Calculated properties

formula  case  method  remark  Fermi level above the amorphous HfO2 VBM at which charge states 0 and -1 have equal formation energy [eV]
Mg-on-Hf substitutional defect near the amorphous HfO2/amorphous SiO2 heterointerface  0.2 Å into the amorphous SiO2 from interface 2, at a site bonded to 7 O  HISS  one site in one model; a metastable level in HSE06; includes a wider rearrangement of the stack; involves a charge at which the stack's own anions bond to each other; not converged with the cell's size; the same calculation in HSE06 missed its lab check  2.64